Calculated properties

DD-PBE0 on HSE06 geometries run on monoclinic zirconium dioxide (space group P21/c, #14), Tc_Zr, charge -1, spin 1, about C1 symmetry, nucleus: O with 2 Zr at 2.04 to 2.13 Å and 1 Tc at 2.10 Å, 2.1 Å from the atom with the most spin finished: isotropic ¹⁷O hyperfine coupling a = 2.08 MHz, axial ¹⁷O hyperfine coupling b (A∥ = a + 2b) = -2.30 MHz, quadrupole coupling eQVzz/h of ¹⁷O = -2.90 MHz, net spin on the atom (in its Voronoi cell) = 0.035 electrons